Simulation summary

With PET-MAD, we obtain for a (111) slab of cubic Ho4PdGa12 in Im-3m, No. 229 a non-dissociative N2 adsorption energy for structures optimised and evaluated with a machine-learning interatomic potential of -0.48 eV.